crystal & system & theory & remark & result \\
\hline
TiO2 in the rutile structure with Ti partially replaced by In and Mo (2 and 1, respectively, in 16 formula units) & most stable configuration found, cell and ions fully relaxed, P1 symmetry, ideal rutile axes (a ≤ b) & PBEsol on r2SCAN+rVV10 geometries & not checked against measurements; the rutile cell can't hold a distortion that may lower it & average BEC of Ti along a 5.90 e; ⟨Z*_bb⟩ of Ti 5.89 e; average Born effective charge of Ti along the c axis 7.13 e; average BEC of In along a 3.93 e; ⟨Z*_bb⟩ of In 3.89 e; average Born effective charge of In along the c axis 3.96 e \\
perovskite CaTiO3:Ba,Hf (2 Ba_Ca + 2 Hf_Ti per 8 f.u.) & single SQS, fully relaxed, space group Cc, pseudocubic a ≤ b ≤ c & PBEsol on r2SCAN+rVV10 geometries & not checked against measurements & average BEC of Ti along a 6.21 e; ⟨Z*_bb⟩ of Ti 6.21 e; average Born effective charge of Ti along the c axis 5.50 e; average BEC of Hf along a 6.28 e; ⟨Z*_bb⟩ of Hf 6.28 e; average Born effective charge of Hf along the c axis 5.65 e \\
anatase-phase TiO2/HfO2 superlattice with (001) interfaces & 5:1 cation-plane layering, unstressed cell, C2 symmetry, ideal anatase cell axes, a ≤ b & PBEsol on r2SCAN+rVV10 geometries & not checked against measurements & average BEC of Ti along a 6.58 e; ⟨Z*_bb⟩ of Ti 6.58 e; average Born effective charge of Ti along the c axis 5.40 e; average BEC of Hf along a 5.07 e; ⟨Z*_bb⟩ of Hf 5.07 e; average Born effective charge of Hf along the c axis 6.12 e \\